DFT results

formula  space group  method  result
Tl4CaU3O12  Im-3m  r2SCAN + SOC  split-off energy Δso 0.11 eV; energy separation of the spin-split valence bands 0.00 meV; spin-splitting parameter α of the valence band 0.00 eV Å; spin-splitting energy ΔE (CB) 0.00 meV; conduction band spin splitting parameter αc 0.00 eV Å
KNa2RhH6  P-3m1  r2SCAN + SOC  split-off energy Δso 0.21 eV; energy separation of the spin-split valence bands 0.00 meV; spin-splitting parameter α of the valence band 0.00 eV Å; spin-splitting energy ΔE (CB) 0.00 meV; conduction band spin splitting parameter αc 0.00 eV Å
LiAuGa2Te4  I-4  r2SCAN + SOC  split-off energy Δso 0.59 eV; energy separation of the spin-split valence bands 0.00 meV; spin-splitting parameter α of the valence band 0.18 eV Å; spin-splitting energy ΔE (CB) 0.00 meV; conduction band spin splitting parameter αc 0.27 eV Å
Ba4La3F17  P1  r2SCAN + SOC  split-off energy Δso 0.051 eV; energy separation of the spin-split valence bands 0.00 meV; spin-splitting energy ΔE (CB) 3 meV
K2AgRhF6  Fm-3m  r2SCAN + SOC  split-off energy Δso 0.25 eV; energy separation of the spin-split valence bands 0.00 meV; spin-splitting parameter α of the valence band 0.00 eV Å; spin-splitting energy ΔE (CB) 0.00 meV; conduction band spin splitting parameter αc 0.00 eV Å
NaLi2RhF6  R3  r2SCAN + SOC  split-off energy Δso 0.24 eV; energy separation of the spin-split valence bands 16 meV; spin-splitting energy ΔE (CB) 3 meV
ScRhTe  F-43m  r2SCAN + SOC  split-off energy Δso 0.24 eV; energy separation of the spin-split valence bands 0.00 meV; spin-splitting energy ΔE (CB) 0.00 meV
BaCd2P2  P-3m1  r2SCAN + SOC  split-off energy Δso 0.066 eV; energy separation of the spin-split valence bands 0.00 meV; spin-splitting parameter α of the valence band 0.00 eV Å; spin-splitting energy ΔE (CB) 0.00 meV; conduction band spin splitting parameter αc 0.00 eV Å